First-principles data

CoRuSi4 (R-3m, #166)
functional: PET-OMat-S (machine-learned potential)
incompressibility: 152 GPa

Ga6P2AsSb3 (P3m1)
functional: PET-MAD-S 1.6 (machine-learned potential)
incompressibility: 59 GPa

Ba2CaO3 (P-3m1)
functional: SevenNet-0+D3(BJ) (machine-learned potential)
incompressibility: 73 GPa

SnIn2Cu2Sb (R3m, #160)
functional: PBEsol
incompressibility: 74 GPa

InWV (P3m1, #156)
functional: MACE-MPA-0 (machine-learned potential)
incompressibility: 183 GPa

half-Heusler ZrNiSn (F-43m)
functional: BLYP
incompressibility: 112 GPa

NbTiSb (I4mm, #107)
functional: HSE06
incompressibility: 156 GPa

HgKRbTe (F-43m, #216)
functional: PET-MAD-S 1.6 (machine-learned potential)
incompressibility: 15 GPa

Fe2In (P-3m1)
functional: PBEsol
incompressibility: 148 GPa

SnCdNa2SSe3 (Cm, #8)
functional: r2SCAN
incompressibility: 32 GPa

Ni4PtCo2Mn (P4/mmm, #123)
functional: PBEsol
incompressibility: 211 GPa

Ni2PdCo7 (P3m1, #156)
functional: SevenNet-l3i5 (machine-learned potential)
incompressibility: 213 GPa

Cd4SrGe3 (P4/mmm, #123)
functional: PBEsol
incompressibility: 55 GPa

ScPt2Ni (I4/mmm)
functional: PBEsol
incompressibility: 198 GPa

Cu15Pd (P-6m2, #187)
functional: PBEsol
incompressibility: 169 GPa

TiTaCr4 (F-43m)
functional: SevenNet-0 (machine-learned potential)
incompressibility: 227 GPa

Al8Cu3PtRu4 (Amm2, #38)
functional: PET-OMat-S (machine-learned potential)
incompressibility: 160 GPa

InAl3Se4 (P63mc)
functional: MACE-MPA-0+D3(BJ) (machine-learned potential)
incompressibility: 32 GPa

Al4Pd5La (P4/mmm, #123)
functional: PBEsol
incompressibility: 142 GPa

TaV2C2 (C2/c, #15), on the lattice of Zr2TaC2
functional: r2SCAN
incompressibility: 16 GPa

ilmenite-type SnZnO3 (R-3, #148)
functional: MACE-MPA-0 (machine-learned potential)
incompressibility: 151 GPa

SnGe2SiS8 (P-4)
functional: MACE-MPA-0 (machine-learned potential)
incompressibility: 22 GPa

GaSc2YC (P4/mmm, #123)
functional: r2SCAN
incompressibility: 98 GPa

Cu2CdO3 (Cmmm, #65)
functional: MACE-MPA-0 (machine-learned potential)
incompressibility: 123 GPa

Ni2ScB2C (I4/mmm, #139)
functional: PET-OMat-S (machine-learned potential)
incompressibility: 191 GPa

AgLiSO4 (I-4, #82)
functional: MACE-MPA-0 (machine-learned potential)
incompressibility: 40 GPa

InAl5As4Bi2 (P3m1), on the lattice of InAl5As4Sb2
functional: PBEsol
incompressibility: 63 GPa

Co5MoWNb (Amm2, #38)
functional: PET-OMat-S (machine-learned potential)
incompressibility: 228 GPa

As4Se3 (R-3m, #166)
functional: rev-vdW-DF2
incompressibility: 47 GPa

Ru5Fe2Si (Pbam, #55)
functional: MACE-MPA-0 (machine-learned potential)
remark: not the ground state
incompressibility: 262 GPa

Al4CuRh3 (P4/mmm, #123)
functional: r2SCAN
incompressibility: 191 GPa

C3Ge12Si (R3m, #160)
functional: PET-MAD-S 1.6 (machine-learned potential)
incompressibility: 89 GPa